Crystal & Space group & Functional & Result \\
\hline
cesium rhodium silver hydride (Cs2RhAgH6) & P-3m1, #164 & r²SCAN + SOC & r2SCAN gap with the coupling 3.00 eV \\
Ba3Cu2Al7 intermetallic & R-3m, #166 & r2SCAN & nearest neighbours (Cu–Al) 2.55 Å; nearest neighbours (Al–Al) 2.96 Å; nearest neighbours (Ba–Cu) 3.43 Å; nearest neighbours (Ba–Al) 3.48 Å \\
ZrTeSe & C2/m & r²SCAN+rVV10 & interband onset 0.65 eV; plasmonic quality −ε1/ε2 at 633 nm 0.06; sunlight absorbed by an opaque piece 58 %; daylight through a 10 nm film 47 %; width of hyperbolic range 0.00 eV; mean interband ε2 from 800 to 2500 nm 8.8 \\
silver uranium iodide (AgUI6) & P-31m, #162 & r²SCAN+rVV10 & hole mass (in the ab plane) 2.7 m_e; hole mass (along c) 1.4 m_e \\